Task: estimate the HSE06 ΔSCF result for a Si atom (bonded to 1 O at 1.64 Å and 3 Si at 2.34 to 2.38 Å; 3.2 Å from the defect's centre; 1.0 Å into the Si from the interface) at interstitial H (charge +1; 1.7 Å into the Si from the interface) in a stack of SiO<sub>2</sub>-on-silicon system with (110) substrate orientation (remark: atoms' shifts narrowly missed their lab check; one small model of the interface; the frozen core made Si's shifts 12% too large in test molecules).
Answer: core-level Si 2p binding-energy shift (relative to the mean line inside the Si without the defect) 1.49 eV

Q: What does r²SCAN+rVV10 give for a 6-atom Sb cluster on the bare TaC(100) surface (minimum-energy piled-up or vertical arrangement)?
A: The shortest Sb-Sb distance within the cluster is 2.80 Å, the shortest distance to a surface C atom is 2.72 Å, the net Bader charge on the cluster is -0.97 e, the net Hirshfeld spin moment on the cluster is 0.0 μB and the adhesion energy against the free cluster frozen in this shape (positive if bound) is 7.12 eV.

Q: What does HISS give for an O vacancy near the interface of HfO2/SiO2 on Si(001) (model 2) (4.6 Å deep in a-HfO<sub>2</sub>, measured from interface 3, the 2nd SiO<sub>2</sub>/HfO<sub>2</sub> interface, 3-fold Hf-coordinated site) (remark: one site in one model; not converged with the cell's size; a lower structure may be missing; the same calculation in HSE06 missed its lab check)?
A: The effective correlation energy U (charge +1) is -0.14 eV.

Q: What does PBEsol + non-self-consistent spin-orbit coupling on rescaled r²SCAN geometries give for a suspended (112)-oriented film, 1.83 nm in thickness, of diplatinum silicide (Pt<sub>2</sub>Si) (space group I4/mmm) (9-layer slab)?
A: The density of states at the Fermi level is 0.322 states/(eV atom).

Task: estimate the r2SCAN result for Ag on Zn's site in zinc-blende ZnS (space group F-43m) (charge -1, atom: Zn with 4 S at 2.28 to 2.35 Å, 3.8 Å from the defect).
Answer: Bader charge of Zn (ground state) 0.94 e and change in the Bader charge of Zn (from the perfect crystal) 0.00 e

Task: estimate the one-shot HSE06 on r²SCAN+rVV10 orbitals and geometries result for an m-ZrO<sub>2</sub> (-111) slab in vacuum (P21/c, 6 cation layers) (2 × H<sub>2</sub>O on each surface, 2 Y replacing Zr with 1 O vacancy per 44 Å², dopants in cation layer 1) (remark: the same calculation in r2SCAN+rVV10 missed its lab check).
Answer: segregation energy from the film's middle (negative if favorable) -0.857 eV per Y

Task: estimate the r2SCAN result for a Zn atom (bonded to 4 O; 3.77 Å from the defect) at interstitial H (charge -1; as H on metal; nearest metals Zn at 1.6 Å, Ga at 1.7 Å, Ga at 3.5 Å, In at 3.5 Å and In at 3.6 Å) in amorphous In-Ga-Zn oxide (In:Ga:Zn = 1:1:2) (remark: such values missed their lab check; a learned potential made the glass; usually not the lowest form at this charge).
Answer: quadrupole coupling C_Q of ⁶⁷Zn 29.9 MHz and field-gradient asymmetry η 0.21

Q: What does binary-encounter-Bethe (BEB) theory on G0W0 levels//ωB97X-D3(BJ) give for gaseous W(O)Me (name: methyloxotungsten) (remark: not checked against measurements)?
A: The total electron-impact ionization cross section at 8 eV is 0.00622 Å², the total electron-impact ionization cross section at 10 eV is 0.381 Å², the total electron-impact ionization cross section at 12 eV is 1.02 Å², the total electron-impact ionization cross section at 15 eV is 2.41 Å², the total electron-impact ionization cross section at 20 eV is 4.88 Å² and the total electron-impact ionization cross section at 30 eV is 7.96 Å².

Task: estimate the rev-vdW-DF2 result for the reaction Rh(CH2CHCHCH)(Cp)* → Rh(Cp)* + CH2CHCHCH* on Rh(100) (remark: this method puts whole depositions too far uphill; an adsorbate's ring lies on the surface, and has nearly left its metal).
Answer: reaction energy (each species adsorbed separately) -0.08 eV

Task: estimate the r2SCAN result for an extra Ag atom in amorphous Ta2O5 (charge +1, Fermi level at mid-gap, mean over cells' lowest sites) (remark: not checked against measurements; a learned potential made the glass; the glass settled further in some cells).
Answer: solution energy (against bulk Ag) 0.20 eV and solution energy (against a free Ag atom) -2.67 eV

Task: estimate the r2SCAN result for a Zn atom (bonded to 4 O; 3.33 Å from the defect) at an O vacancy (charge 0; the missing O was bonded to 4 Zn; nearest metals Zn at 1.7 Å, Zn at 1.8 Å, Zn at 1.9 Å, Zn at 2.1 Å and Zn at 3.2 Å) in amorphous indium-zinc oxide (1:5 In:Zn) (remark: such values missed their lab check; a learned potential made the glass; it may ionize in a larger cell).
Answer: quadrupole coupling C_Q of ⁶⁷Zn 33.5 MHz and field-gradient asymmetry η 0.33

Q: What does harmonic transition-state theory on rev-vdW-DF2 give for the reaction Al(N(CH3)2)3* → Al(N(CH3)2)2* + N(CH3)2* on Al/Sc-terminated Al3Sc(111) precovered with 2.0 acac per nm² (2.03 nm² cell, acac: acetylacetonate) (remark: this method missed its lab check on clean surfaces' barriers; may be too fast, as any rise to the separated fragments isn't counted)?
A: The log10 of the reaction probability per collision from the gas (300 °C, if the layer doesn't block it) is 0.0.

Q: What does LAK on r²SCAN geometries give for an O atom (bonded to 3 Ga; 3.85 Å from the defect) at an O vacancy (charge +2; the missing O was bonded to 3 Ga; nearest metals Ga at 1.9 Å, Ga at 1.9 Å, Ga at 2.0 Å, Ga at 3.5 Å and Ga at 3.6 Å) in amorphous indium-gallium oxide (1:5 In:Ga) (remark: such values missed their lab check; a learned potential made the glass)?
A: The quadrupole coupling C_Q of ¹⁷O is 4.41 MHz.

Task: estimate the HSE06 result for Re on Ga's site in zinc-blende GaP (space group F-43m) (net spin 1 μB at charge +1 and 0 μB at charge 0) (remark: from an extrapolated curve; such barriers missed their lab check, and real ones can be far lower).
Answer: classical capture barrier from the configuration-coordinate curves (hole capture at charge 0) 0.25 eV

Task: estimate the PBEsol result for tantalum(III) nitride (TaN) (space group P-62m) (ε phase, shear on (01-10) toward [0001] with the other five stress components relaxed) (remark: the same calculation in r2SCAN missed its lab check; in r2SCAN an instability sets in before the peak).
Answer: ideal shear strength (first peak of the true stress) 31.6 GPa

Q: What does LAK on r²SCAN geometries give for a Zn atom (bonded to 4 O; 3.28 Å from the defect) at interstitial H (charge -1; as H on metal; nearest metals Ga at 1.7 Å, In at 1.9 Å, Ga at 2.8 Å, Ga at 3.0 Å and Ga at 3.0 Å) in amorphous mixed oxide of indium, gallium and zinc in the atomic proportions 2:3:1 (remark: such values missed their lab check; a learned potential made the glass; usually not the lowest form at this charge; the sign means little, as η is near 1)?
A: The quadrupole coupling C_Q of ⁶⁷Zn is 20.3 MHz.

Q: What does HISS give for Zn<sub>Al</sub>–V<sub>Al</sub> in 2H-aluminium nitride (total magnetization (μB): 2 for q = 0, 3 for q = -1) (remark: the spin is unsure; may be a broken-symmetry spin state)?
A: The mass-weighted displacement ΔQ between the charge states (0/-1) is 1.26 amu^½ Å and the largest displacement of an atom between the charge states (0/-1) is 0.14 Å.

Q: What does r2SCAN give for the Ni-F pair (Ni on Cu's site and F on Cu's site) in Cu (space group Fm-3m) (108-site supercell, 3.99 Å apart, on lattice sites 3.57 Å apart, sharing no host neighbours) (remark: this method missed its lab check on indium's pairs in Cu and Ag)?
A: The binding energy (positive if they attract) is 0.003 eV.

Q: What does rev-vdW-DF2 give for an ordered monolayer of the phosphonic acid C11H25O4P (R-PO(OH)2 → RPO3H* + ½ H2, R = 11-hydroxyundecyl) on bare Al(111) substrate (packing density 3.63 molecules/nm², 1 per supercell) (remark: not checked against measurements)?
A: The work function of the uncoated surface is 4.30 eV.

Q: What does RPBE//rev-vdW-DF2 give for TiF<sub>4</sub> adsorbed on H-precovered (17.1 nm⁻²) Al-terminated Al<sub>3</sub>Ti(110) (surface cell area 1.4 nm²) (remark: the same calculation in rev-vdW-DF2 missed its lab check on clean surfaces; the search may have missed a lower arrangement of the layer)?
A: The adsorption energy (negative if bound) is -0.39 eV.

Task: estimate the r2SCAN result for an O atom (bonded to 2 In and 2 Zn; 2.90 Å from the defect) at an O vacancy with one H 3.9 Å away (charge -1; as H on metal; the missing O was bonded to 1 In and 3 Zn; the metals nearest to the vacant site are In at 1.7 Å, Zn at 1.8 Å, In at 2.4 Å, In at 2.5 Å and Zn at 3.2 Å) in amorphous indium-zinc oxide (1:2 In:Zn) (remark: such values missed their lab check; a learned potential made the glass; it may ionize in a larger cell; metals trap two of the electrons, and in HSE06 such forms are almost never as stable as charge +1; includes a lasting rearrangement of the glass).
Answer: quadrupole coupling C_Q of ¹⁷O -2.81 MHz and field-gradient asymmetry η 0.41

Q: What does transition-state theory on r²SCAN+rVV10 give for the reaction La-O + CH3OH → La-OCH3 + H-O of one molecule with one La-O bond in amorphous LaAlO3 (at one 2.33 Å bond picked as typical, with the attacked La bonded to 7 O, and the leaving O to 1 Al and 2 La at angles of 98° and 131° to the bond) (remark: not checked against measurements; a learned potential made the glass; other bonds change too; the search is unsure in glasses with a metal; the attacked bond doesn't fully break; a higher saddle may lie on the way; no tunnelling or back reaction)?
A: The log10 of the rate constant in s⁻¹ (once the molecule is beside the bond, 400 °C) is 6.3 and the log10 of the rate constant in s⁻¹ (once the molecule is beside the bond, 900 °C) is 9.1.

Q: What does HSE06 give for F on N's site with added H near the interface of Si3N4 on the polar faces of GaN (1.2 Å inside GaN from interface 1, Si<sub>3</sub>N<sub>4</sub>/GaN on the (0001) Ga face) (remark: one site in one model; its rebonding leaves an atom further out short of a bond; this method missed its lab check)?
A: The isotropic Si-29 hyperfine coupling of the atom with the most spin (charge state 0) is -1143.2 MHz.

Q: What does r2SCAN give for Ca<sub>Hf</sub>–Cu<sub>i</sub> in monoclinic hafnium(IV) oxide (space group P2<sub>1</sub>/c) (net charge -1 e) (remark: such values missed their lab check)?
A: The initial-state O 1s binding-energy shift from the perfect crystal (one atom 1.6 Å from the defect's centre) is 0.06 eV, the initial-state O 1s binding-energy shift from the perfect crystal (one atom 1.7 Å from the defect's centre) is -0.23 eV, the initial-state O 1s binding-energy shift from the perfect crystal (one atom 2.5 Å from the defect's centre) is -0.65 eV, the initial-state O 1s binding-energy shift from the perfect crystal (one atom 2.7 Å from the defect's centre) is -0.64 eV, the initial-state O 1s binding-energy shift from the perfect crystal (one atom 2.9 Å from the defect's centre) is -0.60 eV and the initial-state O 1s binding-energy shift from the perfect crystal (mean over 2 atoms 3.0 Å from the defect's centre) is -0.03 eV.

Q: What does r²SCAN+rVV10 give for Ta_3/TiO<sub>2</sub>(110) (rutile, clean surface) (lowest-energy 2D structure, lying flat) (remark: depends on the slab's thickness)?
A: The shortest Ta-Ta distance within the cluster is 2.64 Å, the shortest distance to a surface O atom is 1.87 Å, the net Bader charge on the cluster is 3.68 e, the net Hirshfeld spin moment on the cluster is 0.9 μB and the adhesion energy against the free cluster frozen in this shape (positive if bound) is 13.17 eV.

Q: What does r2SCAN give for an In atom inserted into amorphous WN (relaxed from the largest voids, site-averaged) (remark: this method missed its lab check; a learned potential made the glass; the glass settled further at some sites; an estimate, as the glass settled further at some sites; other atoms move most in some hops; single hops understate the barrier to diffusion)?
A: The solution energy at the easiest hop's saddle (against bulk In) is 4.15 eV.

Task: estimate the PBE0-D3(BJ)//ωB97X-D3(BJ) result for the gas-phase protolysis Pt(CH3)(cod)(OH) + H2O → Pt(cod)(OH)2 + CH4 (cod: 1,5-cyclooctadiene) (remark: the same calculation in ωB97M-V missed its lab check on activation energies).
Answer: activation enthalpy at 298 K (from separated reactants, singlet path) 155.4 kJ/mol

Task: estimate the r2SCAN result for an In atom (bonded to 5 O and 1 H; to 5 O without the defect; 1.95 Å from the defect) at an O vacancy holding one H (charge -1; as H on metal; the missing O was bonded to 1 In and 2 Ga; nearest metals Ga at 1.9 Å, In at 2.0 Å, Ga at 2.5 Å, Zn at 2.7 Å and In at 3.1 Å) in amorphous mixed oxide of indium, gallium and zinc in the atomic proportions 1:2:1 (remark: not checked against measurements; a learned potential made the glass; metals trap two of the electrons, and in HSE06 such forms are almost never as stable as charge +1; includes a lasting rearrangement of the glass; without the cell's charged background, about 0.2 eV higher per unit of positive charge; with the core hole its sign may differ).
Answer: initial-state In 1s binding-energy shift (relative to its element's mean in the defect-free film) 0.69 eV and initial-state In 1s binding-energy shift (relative to the same atom without the defect) 0.29 eV

Q: What does rev-vdW-DF2 give for Br in place of one Si atom in the top plane of the Si-terminated C49-TiSi2(021) surface (axes a < c < b, Br relaxes off the site) (remark: the real surface would probably be partly covered by its own adatoms)?
A: The height of Br above the clean surface's top atoms is 1.01 Å, the displacement of Br from the lattice site is 1.79 Å, the distance from Br to the nearest Ti is 2.64 Å, the Bader charge of Br is -0.59 e and the largest displacement of a host atom is 0.22 Å.

Q: What does DD-r²SCAN give for Ti<sub>Zn</sub> in zinc-blende ZnSe (space group F-43m) (total magnetization (μB): 1 for q = +1, 2 for q = 0)?
A: The transition level above valence band (+1/0) is 1.45 eV and the transition level below conduction band (+1/0) is 1.36 eV.
In experiments on ZnSe (F-43m), the defect level above the valence band is 1.75 eV (for Ti, donor (0/+), substitutional on cation site).

Q: What does HSE06 give for an O vacancy in the interfacial region of orthorhombic HfO<sub>2</sub>(100) on amorphous SiO<sub>2</sub> (site 0.3 Å inside orthorhombic HfO<sub>2</sub>, counted from interface 1, coordinated to 2 Hf and 1 Si) (remark: one site in one model; this method missed its lab check)?
A: The isotropic Si-29 hyperfine coupling of the atom with the most spin (charge state +1) is -1341.8 MHz.

Task: estimate the rev-vdW-DF2 result for HCl adsorbed on Si-terminated NbSi2(10-12) precovered with 3.9 SiCl per nm² (1.53 nm² cell).
Answer: net Bader charge on the adsorbate -0.02 e, work function change on adsorption -0.01 eV and highest harmonic wavenumber of the adsorbate 2704 cm-1